First-principles data

With DFT (r2SCAN), we obtain for neutral v_Si in trigonal VSi2 (P3112) (simulation box of 27 atoms) a density of states within about 0.4 eV of the Fermi level of 0.455 states/eV per atom. With SCAN, we obtain for Ta4NbC5 (R-3m) a density of states within about 0.4 eV of the Fermi level of 0.323 states/eV per atom. Calculations on a neutral Ge vacancy in Pt4GeSi3 (Pmn21) (32-atom cell) with DFT (PBEsol) yield a density of states within about 0.4 eV of the Fermi level of 0.239 states/eV per atom. With DFT (PBE), we obtain for neutral O_i in tetragonal ZrTaC2 (P4/mmm) ((001)-oriented, in-plane biaxial strain of -1.6%, supercell size 32 atoms) a density of states within about 0.4 eV of the Fermi level of 0.265 states/eV per atom.